Calculated properties

DFT (PBE) gives TiVSi4 (Amm2) (-1.2% biaxial strain in the (010) plane) a calculated energy gap of 0.00 eV.

DFT (r2SCAN) gives SrAg2BiP (I4mm) an average volume per atom of 24.3 Å³ per atom.